## ZnSe (P42/mnm), (001) surface, 12.0 Å film
HSEsol results
calculated band gap: 2.82 eV
experiment: bulk ZnSe (F-43m): band gap 2.6 eV (0 K)

## CoW (P6₃/mmc, No. 194), (10-10) surface, 8.3 Å film
SevenNet-0 (machine-learned potential) results
specific surface energy: 3.22 J/m2

## Si₅GeSn₄ (C2, No. 5), Pb_Si center (site 5 of 5), 1 in 15
r²SCAN+SOC results
remark: doubtful: it includes the strain energy of another functional's geometry
ΔE_sub: 0.37 eV

## Mg₂PtGdLa₅ (Amm2, No. 38)
DFT (PBEsol) results
formation energy from the elements: -0.27 eV atom⁻¹

## Ga₂Pd₂ScLa (P-3m1, No. 164)
r²SCAN+SOC results
formation energy from the elements: -0.91 eV atom⁻¹

## Ga₆Te₂Se₃S (Cm, No. 8), sheet, 2 layers
DFT-LDA results
remark: doubtful
ionization energy: 5.71 eV

## CaLaFe2O6 (R32), neutral Fe vacancy, 40-atom cell
DFT (PBEsol) results
remark: doubtful
average DOS within approximately ±0.4 eV of the Fermi level: 0.322 states/eV per atom
spin polarization near the Fermi level: -51.56 %

## Ir4CoAl5 (P4/mmm), Fe substituting for Co, 1 in 4
MACE-MPA-0 (machine-learned potential) results
ΔE_sub: 0.26 eV

## CaMg8Rh4 (C2/m), neutral Rh vacancy, 26-atom cell
r²SCAN+D3(BJ) results
average DOS within approximately ±0.4 eV of the Fermi level: 0.452 states/eV per atom

## CaNbRh2 (P4/mmm), (110) surface, 4.4 Å film
rVV10 results
work function φ: 3.80 eV

## SnMgBaAs₂ (Cmc2₁, No. 36), (100) surface, 6.8 Å film
DFT (PBEsol) results
work function φ: 3.53 eV

## MoNbTaP₃ (Cm, No. 8), (010) surface, 6.5 Å film
DFT (PBEsol) results
specific surface energy: 2.67 J/m2

## ScIrBi (F-43m)
DFT (r2SCAN) results
volume per atom: 22.3 Å^3/atom

## SnCu₄Au (F-43m, No. 216), neutral v_Au center, 24-atom cell
DFT (r2SCAN) results
average outward displacement of the defect's nearest neighbors: -0.029 angstrom
maximum host-atom displacement: 0.158 angstrom

## PtAg3 (I4/mmm)
hybrid DFT (HSE06) results
average DOS within approximately ±0.4 eV of the Fermi level: 0.220 states/eV per atom

## ZrHf₃S₇Te (P3m1, No. 156), Y_Zr center, 1 in 4
PET-OMat-S (machine-learned potential) results
remark: doubtful: it includes the strain energy of another functional's geometry
ΔE_sub: -0.27 eV

## Ni₆PtCo₂Fe₃ (Pmm2, No. 25), neutral Ni_Fe center (next to 2 Co and 10 Ni), 48-atom cell
DFT (r2SCAN) results
average outward displacement of the defect's nearest neighbors: -0.009 angstrom
maximum host-atom displacement: 0.015 angstrom

## RuSc₆Ge₂ (P-62m, No. 189), (10-10) surface, 6.2 Å film
DFT (r2SCAN) results
work function φ: 3.09 eV

## VMoAs4 (Cm), (010) surface, 8.2 Å film
PET-OMat-S (machine-learned potential) results
specific surface energy: 1.33 J/m2

## Sc₂Se₃ (scandium(III) selenide) (C2/c, No. 15), neutral v_Sc center (site 1 of 2), 30-atom cell, Se-rich
r²SCAN+rVV10 results
remark: doubtful: it includes the strain energy of another functional's geometry
formation energy: 2.78 eV

## MoRu4Co3 (Cmm2)
rev-vdW-DF2 results
average DOS within approximately ±0.4 eV of the Fermi level: 1.197 states/eV per atom
spin polarization near the Fermi level: -1.24 %
maximum local spin moment: 0.626 μ_B

## FeLiO₃ (Pnna, No. 52), (100) surface, 4.8 Å film
DFT (r2SCAN) results
remark: not the ground state; doubtful: the result may have an error that comes from the set-up or the analysis
maximum local spin moment: 2.103 μ_B

## Ta3NbSe3S3 (Pm)
LAK results
remark: doubtful: it includes the strain energy of another functional's geometry
formation energy from the elements: -0.96 eV atom⁻¹

## TiHf₂Mg₃N₆, (100) film, about 13 Å thick (on the ordered crystal's own axes), with Zn for the outermost Mg
DFT (r2SCAN) results
ionization energy: 4.28 eV

## PtLa₂Si₂ (C2/m, No. 12), (010) surface, 8.6 Å film
HSE03 results
calculated band gap: 0.00 eV

## In₂Hf (I4₁/amd, No. 141), (001) surface, 13.4 Å film
DFT (r2SCAN) results
work function φ: 3.90 eV

## PbMgSSe (P-6m2, No. 187), Sb_S center (next to 6 Mg), 1 in 8
DFT (r2SCAN) results
remark: doubtful: the moment doesn't fit the electron count, so bands are partly filled on this k-mesh
total spin magnetic moment of the cell: 0.889 μ_B
maximum local spin moment: 0.324 μ_B

## TiP₄ (Cmmm, No. 65)
DFT (PBEsol) results
ΘD (elastic): 573.2 K

## GaInPd₂Ca (P4/nmm, No. 129), (100) surface, 8.7 Å film
hybrid DFT (HSE06) results
average DOS within approximately ±0.2 eV of the Fermi level: 0.407 states/eV per atom

## Hf4Zr3Ti (Pmn21), Nb substituting for Zr (site 1 of 2), 1 in 12
DFT (PBEsol) results
ΔE_sub: 0.54 eV

## LaScCu4 (P6/mmm), (10-10) surface, 3.7 Å film
hybrid DFT (HSE06) results
calculated band gap: 0.00 eV

## Nb5BGe3 (P63/mcm), Sb substituting for Ge, 16.7% Sb
hybrid DFT (HSE06) results
average DOS within approximately ±0.4 eV of the Fermi level: 0.406 states/eV per atom